First-principles data

According to r²SCAN, Na5YMo4O16 [I41/a] has a shortest Mo–O bond length of 1.74 Å, a shortest Na–O bond length of 2.30 Å and a shortest Y–O bond length of 2.36 Å.
According to r2SCAN+rVV10, NaPuCl4 [P4/mmm] has a shortest Pu–Cl bond length of 2.86 Å and a shortest Na–Cl bond length of 2.93 Å.